Simulation summary

r2SCAN molecular dynamics run on siloxane-bridged (0001) face of α-quartz SiO₂, starting bare, with an added HCl loading of 3.5 per nm², recoil ejection of OH from the surface, recoil: 6.983 eV to whole OH, direction: outward normal, surface attachment: 1 O-Si bond, depth of group's O below highest atom: 0.72 Å, cell: 1.44 nm², temperature: 0 K, one trajectory finished: normal kinetic energy of OH at 6.38 fs = 4.97 eV, normal kinetic energy of OH at 14.39 fs = 2.66 eV, normal kinetic energy of OH at 24.89 fs = 1.25 eV, normal kinetic energy of OH at 41.39 fs = 0.60 eV, normal kinetic energy of OH at 62.39 fs = 0.35 eV